DFT results

Mg<sub>3</sub>Zr<sub>2</sub>Ru (P4/mmm, #123) / PBEsol (remark: without LO-TO splitting) / highest Γ-point phonon frequency: 248 cm⁻¹
Nb3TiC2Sn2 (P3m1) / PET-OMAD-S (machine-learned potential) (remark: without LO-TO splitting) / highest Γ-point phonon frequency: 631 cm⁻¹
H<sub>4</sub>SnP<sub>2</sub>F<sub>2</sub> (C2/m, #12), -3% biaxial strain in the (001) plane / PET-OMAD-S+D3(BJ) (machine-learned potential) (remark: without LO-TO splitting) / highest Γ-point phonon frequency: 2411 cm⁻¹
antiperovskite Mg<sub>3</sub>NSb / r²SCAN (remark: without LO-TO splitting) / highest Γ-point phonon frequency: 461 cm⁻¹
Zr<sub>4</sub>LiCu (Cmmm, #65) / HSE06 (remark: without LO-TO splitting) / highest Γ-point phonon frequency: 414 cm⁻¹
LiMn<sub>3</sub>S<sub>4</sub>F<sub>2</sub> (P-3m1, #164), +1% uniaxial strain along [11-20] / rVV10 (remark: without LO-TO splitting) / highest Γ-point phonon frequency: 345 cm⁻¹
KIn<sub>3</sub>As<sub>2</sub>Te<sub>2</sub> (P-4m2, #115) / r²SCAN (remark: without LO-TO splitting) / highest Γ-point phonon frequency: 217 cm⁻¹
Pb<sub>3</sub>Sn<sub>2</sub>SeTe<sub>4</sub> (I4mm, #107) / r²SCAN (remark: without LO-TO splitting) / highest Γ-point phonon frequency: 135 cm⁻¹